DFT results

crystal  space group  system  functional  remark  result
HfV2Al4  I4/mmm  -  HSE03+SOC  -  calculated band gap 0.0 eV
hafnium platinum sulfide (HfPt₃S₈)  P3̄m1  +1.5% (0001) biaxial strain  HSE06+D3(BJ)  -  calculated smallest direct gap 1.470 eV; energy relative to the unstrained cell 6.194 meV/atom; mean in-plane stress, positive in tension 3.623 GPa
MnCo2Al  Fm-3m  -  HSE12s  doubtful; without LO-TO splitting  highest zone-center phonon frequency 270 cm⁻¹
Mo-Cu compound MoCu  P2₁/m  keeping the MoAg lattice  r²SCAN  doubtful  mean Fermi velocity 4.434 10⁵ m/s
magnesium cadmium oxide (Mg₃CdO₄)  Imm2  keeping the Mg₃ZnO₄ lattice  RS-DDH  -  calculated smallest direct gap 4.990 eV
Ba3LaC4  I4/mmm  on the lattice of Ba3LaO4  OFR2  -  calculated band gap 0.0 eV
Ta-Ag compound Ta₃Ag  Pm3̄n  -  r²SCAN  -  volume 18 Å³ per atom
InGa₂BPN₃  Cm  -  HSE06  -  formation energy -0.1 eV per atom